When GaBN2 in P3m1 is calculated with WC, the computed widest gap near the Fermi level is 3.403 eV and the computed gap between filled and empty levels is 3.403 eV. We ran RPBE on the InBP₂(112̄0) surface in R3m (5.5 Å thin film) and found that its electron affinity is 3.98 eV. When neutral antisite Si on the Ta sublattice (Si_Ta) in Ta₂NbSi₆ in C222 (36-atom cell, μi = μi(pure element)) is calculated with r2SCAN, the defect formation energy is 4.82 eV. We ran PBEsol on the (110) surface of β-brass (CuZn) in Pm-3m (6.2 Å film) and found that its mean distance to the nearest neighbour is 2.502 Å, its distance between the film's outermost nuclei is 4.299 Å and its shortest distance between two atoms is 2.478 Å. We ran EAM (force field) on the Ru(101̄0) surface (11.7 Å thin film) and found that its surface energy is 2.93 J/m2. When a (112̄0) surface slab of GaAl₂Sb₃ (approximately 9 Å thick, {110} in cubic notation) is calculated with PBE+D3(BJ), the electron affinity is 3.90 eV. When Pb4S2SeTe in R3m is calculated with r2SCAN (remark: doubtful), the mean electron mass is 0.16 m_e. When the RhCo(112̄0) surface in P6̄m2 (8.0 Å thin film) is calculated with r²SCAN+rVV10, the work function is 4.52 eV. We ran LAK on a nanosheet of ordered MoS₀.₅Se₁.₅ in P2/m (1 monolayer) and found that its computed smallest direct gap is 1.743 eV. We ran PBEsol on the IrPtGe₂(100) surface in Pmn2₁ (3.7 Å thin film) and found that its work function is 4.83 eV. We ran MACE-MPA-0 (machine-learned potential) on InAl3O6 in R3 and found that its energy of formation is -2.75 eV/atom. We ran LDA on a sheet of TiMoSe4 in Pmma (2 layers) and found that its work function is 5.79 eV.